Calculated properties

| formula | case | method | remark | Sn 3d5/2 BE (vs. E$_{vac}$ of the adsorbate-free surface, one-point calibration to experiment) [eV] |
|---|---|---|---|---|
| α-cristobalite SiO$_2$(101) surface with 4.9 single silanol groups per nm² | Sn atom (in C8H21N2Sn; bonded to 2 N and C, and to O of the surface) of the adsorbed product of the step O-H* + Sn(tBu)(NMe2)3 → O-Sn(tBu)(NMe2)2* + HNMe2, adsorbed at an areal density of 0.61/nm² | HSE06 ΔSCF on r2SCAN+rVV10 geometries | its lab check passed, but had no case like this; its calibration, in a metal, may not carry over; the product may have lower forms | 492.58 |